1. C (space group Fd-3m): r2SCAN+rVV10 energy relative to the R-3m structure 61.30 meV/atom
2. Ru6Ge2Si (space group P-6), +1% biaxial strain in the (0001) plane: DFT-PBEsol volume 14.0 Å³/atom